DFT results

1. Ta5NbN3 (R3, #146), Sb-for-Ta substitution (Sb_Ta) (site 3 of 3), sublattice concentration 1/20: DFT-PBEsol density of states within about 0.4 eV of the Fermi energy 0.451 states/eV per atom
2. SrNi2Ge (P63/mmc, #194): r²SCAN+rVV10 density of states within about 0.4 eV of the Fermi energy 0.569 states/eV per atom
3. Sc2Rh5B2Si (P4/mbm), Bi substituting for Si, 1 in 4: DFT-HSE06 density of states within about 0.4 eV of the Fermi energy 0.176 states/eV per atom
4. Ru3Co3Ni2Al4 (P2/m, #10): DFT-PBEsol density of states within about 0.4 eV of the Fermi energy 0.981 states/eV per atom, spin polarisation of the electronic states near the Fermi level -7.10 %, highest spin magnetic moment among all atomic sites 0.778 μ_B
5. LiRuO3 (R-3c), Na substituting for Li, 1 in 8: r²SCAN+SOC (remark: doubtful: a missing or small moment may come from starting with too little spin, or none) density of states within about 0.4 eV of the Fermi energy 0.609 states/eV per atom
6. Au3Sb2 (Ibam, #72), Sn-for-Sb substitution (Sn_Sb), sublattice concentration 1/12: DFT (LDA) density of states within about 0.4 eV of the Fermi energy 0.405 states/eV per atom
7. In3Au3PdSn2 (P3m1, #156), Cd-for-Sn substitution (Cd_Sn) (10-fold site), sublattice concentration 1/8: HSE12s density of states within about 0.4 eV of the Fermi energy 0.277 states/eV per atom
8. Hf3Zr3GaBi2 (P-62m, #189): DFT-r2SCAN density of states within about 0.4 eV of the Fermi energy 0.390 states/eV per atom, shear modulus (VRH average) 59.15 GPa, Young's modulus (Voigt–Reuss–Hill average) 151.0 GPa, stiffness matrix element C11 200.1 GPa, stiffness matrix element C12 81.52 GPa, stiffness matrix element C13 76.06 GPa
9. Sc3Rh7P4 (C2/m), neutral Sc vacancy (14-fold site), 28-atom cell: r²SCAN+D3(BJ)-ATM density of states within about 0.4 eV of the Fermi energy 0.479 states/eV per atom
10. PdCu5Zn6 (Cmmm), neutral Zn vacancy (next to 6 Cu, 2 Pd and 4 Zn), 36-atom cell: DFT (LDA) density of states within about 0.4 eV of the Fermi energy 0.290 states/eV per atom
11. HfNi4Si2 (P42/mnm, #136), neutral Hf on the Ni site (Hf_Ni), 28-atom host supercell: DFT-HSE06 density of states within about 0.4 eV of the Fermi energy 0.468 states/eV per atom
12. V12Al3Ge (Pmmm), neutral V vacancy (site 3 of 5), 32-atom cell: r²SCAN+SOC density of states within about 0.4 eV of the Fermi energy 1.232 states/eV per atom
13. Sc10Ga3As3 (P-62m, #189), Ti-for-Sc substitution (Ti_Sc) (next to 3 As, 3 Ga and 2 Sc), 10% Ti doping: HISS (remark: doubtful: the average over energy may be far from the value at the Fermi level itself, and can even change the other way) density of states within about 0.4 eV of the Fermi energy 0.427 states/eV per atom
14. Ti7CuAl6 (P2/m, #10), Zr-for-Ti substitution (Zr_Ti) (site 2 of 4), sublattice concentration 1/14: DFT-HSE06 density of states within about 0.4 eV of the Fermi energy 0.626 states/eV per atom
15. Mo6BiSe8 (R-3), neutral Mo vacancy, 30-atom cell: vdW-DF3-opt2 density of states within about 0.4 eV of the Fermi energy 0.406 states/eV per atom
16. CaIr2SiGe (P4/nmm, #129), neutral Ir on the Ge site (Ir_Ge), 30-atom host supercell: SG4 density of states within about 0.4 eV of the Fermi energy 0.418 states/eV per atom
17. AgNi5Te8 (I-4m2, #119), neutral Te vacancy (V_Te) (next to 1 Ag and 3 Ni), 28-atom host supercell: DFT-HSE06 density of states within about 0.4 eV of the Fermi energy 0.417 states/eV per atom
18. TiTaNb2Co12 (R3m), neutral Co-on-Nb antisite (site 2 of 2), 48-atom cell: DFT-r2SCAN density of states within about 0.4 eV of the Fermi energy 0.692 states/eV per atom, spin polarisation of the electronic states near the Fermi level -77.45 %, net magnetic moment of the simulation cell (spin only) 30.45 μ_B, highest spin magnetic moment among all atomic sites 2.064 μ_B
19. Pd2AuCu3 (P4/mmm, #123), Pt-for-Pd substitution (Pt_Pd), sublattice concentration 1/8: DFT-r2SCAN density of states within about 0.4 eV of the Fermi energy 0.325 states/eV per atom
20. Y3ZrO (R-3m): DFT-PBEsol density of states within about 0.4 eV of the Fermi energy 1.092 states/eV per atom
21. BaIr8P4 (P-1, #2), As-for-P substitution (As_P), sublattice concentration 1/8: DFT (LDA) density of states within about 0.4 eV of the Fermi energy 0.440 states/eV per atom
22. L10 VIr (P4/mmm), Zn substituting for Ir, 1 in 16: MS-B86bl density of states within about 0.4 eV of the Fermi energy 0.911 states/eV per atom
23. SrLaAs2O8 (I-4, #82): PBEsol+D3(BJ) density of states within about 0.4 eV of the Fermi energy 0.759 states/eV per atom
24. YTa2N4 (Cmcm, #63), B-for-N substitution (B_N) (next to 3 Ta and 2 Y), sublattice concentration 1/24: DFT-HSE06 density of states within about 0.4 eV of the Fermi energy 0.019 states/eV per atom
25. ordered Sn0.75Si0.25Se2 (C222, #21): DFT-PBEsol density of states within about 0.4 eV of the Fermi energy 0.374 states/eV per atom
26. HfTaC2 (R-3m, #166): DFT-PBEsol density of states within about 0.4 eV of the Fermi energy 0.268 states/eV per atom
27. SrIn (C2/m, #12): WC density of states within about 0.4 eV of the Fermi energy 0.354 states/eV per atom
28. In2S (R-3m, #166), neutral In self-interstitial (In_i), 24-atom host supercell: HSE12s density of states within about 0.4 eV of the Fermi energy 0.274 states/eV per atom
29. Zr4AuGa (P4/mcc): DFT-PBEsol density of states within about 0.4 eV of the Fermi energy 1.168 states/eV per atom
30. Sc4InS2 (P21/m): DFT-HSE06 density of states within about 0.4 eV of the Fermi energy 0.478 states/eV per atom
31. Ca4CuNi (Pmn21, #31): DFT-HSE06 density of states within about 0.4 eV of the Fermi energy 0.563 states/eV per atom
32. TiTaO4 (P2/c, #13): r²SCAN+rVV10 density of states within about 0.4 eV of the Fermi energy 0.281 states/eV per atom, spin polarisation of the electronic states near the Fermi level 92.85 %, highest spin magnetic moment among all atomic sites 0.702 μ_B